Computed values

We ran HSE12s on EuGe2 in I4/mmm and found that its mean atomic volume is 28.6 Å3/atom.
When Cd3Hg3S2Se4 in P3m1 is calculated with r2SCAN (remark: without LO-TO splitting), the highest Γ-point phonon frequency is 275 cm^-1.
When In2SSe2 in C2/m is calculated with r2SCAN, the mean atomic volume is 25.6 Å3/atom.
When ordered In0.5Al0.5S in Cc is calculated with B1WC, the calculated band-gap energy is 1.65 eV.
When SnVAsO6 in P312 is calculated with HISS (remark: not the ground state), the mean atomic volume is 10.1 Å3/atom.
We ran HSE06+D3 on F in R-3m (at 2 GPa) (remark: doubtful: two programs disagree under rVV10) and found that its volumetric change is -16.74 %.
We ran HSEsol on MgAuPtAl in F-43m and found that its calculated band-gap energy is 0.00 eV.
When ordered AlP0.25As0.25Sb0.5 in I-4 is calculated with BEEF-vdW, the formation energy is -0.33 eV per atom.